{"compound": "Ni8Ge", "space_group": "I4/mmm", "method": "r²SCAN", "E_form [eV/atom]": -0.07}
{"compound": "orthorhombic Sc2Pt4Al3", "space_group": "Cmce, no. 64", "method": "r²SCAN", "E_form [eV/atom]": -1.21}